{"formula": "ScMn6Sn6", "sg": "P6/mmm", "case": "Ge at the Sn position (site 3 of 3), substituted fraction x = 1/18", "xc": "PET-OMat-S (machine-learned potential)", "ΔE_sub [eV]": -0.01}